When PtAl2 intermetallic in Fm-3m (CaF2 prototype, biaxial strain ε_xx = ε_yy > 0 with σ_zz = 0, z normal to (100)) is calculated with DFT-r2SCAN, the length of the most stretched Al–Al bond at 10% biaxial strain is 3.244 angstrom.

When Al3Sc intermetallic in Pm-3m (Cu3Au-type (L1_2) structure, isotropic hydrostatic tension) is calculated with DFT-r2SCAN, the d(Al–Al) of the most stretched bond at a mean linear strain of 0% is 2.887 angstrom, the d(Al–Al) of the most stretched bond at a mean linear strain of 0.8% is 2.910 angstrom, the d(Al–Al) of the most stretched bond at a mean linear strain of 2% is 2.945 angstrom, the d(Al–Al) of the most stretched bond at a mean linear strain of 4% is 3.002 angstrom, the d(Al–Al) of the most stretched bond at a mean linear strain of 6% is 3.060 angstrom and the d(Al–Al) of the most stretched bond at a mean linear strain of 8% is 3.118 angstrom.